| formula | case | theory | remark | result |
|---|---|---|---|---|
| InGaZnO4 in a low-density amorphous state at 5.53 g/cm³ | Zn atom (bonded to 4 O; 3.62 Å from the defect) at interstitial H (charge -1; as a hydroxyl; nearest metals Zn at 2.5 Å, Zn at 2.5 Å, Zn at 2.7 Å, Zn at 3.2 Å and Zn at 3.6 Å) | LAK on r²SCAN geometries | such values missed their lab check; a learned potential made the glass; it may ionize in a larger cell; metals trap two of the electrons, and in HSE06 such forms are almost never as stable as charge +1; includes a lasting rearrangement of the glass | quadrupole coupling C_Q of ⁶⁷Zn -14.5 MHz |
| Co at the Σ11 (113)[1-10] STGB of Ir (fcc) | Ir-site substitution, solute areal density 8.16 nm⁻² | r²SCAN + Landauer transport | this method missed its lab check on pure metals' clean boundaries; what a magnetic solute adds depends strongly on the functional; may not be converged | specific resistance of one spin channel alone (spin up) 1.04 fΩ m²; specific resistance of one spin channel alone (spin down) 0.951 fΩ m² |